Computed values

r²SCAN predicts that the (103) surface of Bi2NiO6 (P42/mnm) has a surface energy σ of 0.94 J m⁻². r²SCAN predicts that the (11-23) surface of Ti2Mn3Al (P63/mmc) has a surface energy σ of 2.13 J m⁻². r²SCAN predicts that the (110) orthorhombic perovskite YLaO₃ surface has a surface energy σ of 1.32 J m⁻². r²SCAN predicts that the (111) CF-type Al₂CaO₄ surface has a surface energy σ of 1.66 J m⁻². r²SCAN gives the (311) AlMn₆NbC₂ surface (Fm-3m, cubic) a surface energy σ of 2.19 J m⁻². r²SCAN predicts that the (110) surface of Fe2GeO5 (Ima2) has a surface energy σ of 1.05 J m⁻². r²SCAN predicts that the (10-1) Mn₂SiO₅ surface (C2/c, monoclinic) has a surface energy σ of 1.11 J m⁻². r²SCAN predicts that the (010) surface of CdGa6GeAs8 (Imm2) has a surface energy σ of 0.61 J m⁻².